Calculated properties

Compound; Space group; Case; Theory; Length of lattice vector a [Å]; Cell parameter along the c axis [Å]; Calculated density [g/cc]; Mean NN distance [Å]; Minimum first-shell distance around Mo [Å]; Largest Mo–ligand distance in the first coordination shell [Å]
ordered W0.75Mo0.25O3; I4mm; at 3 GPa; PBEsol; 7.496; 7.801; 6.361; 1.823; 1.735; 1.885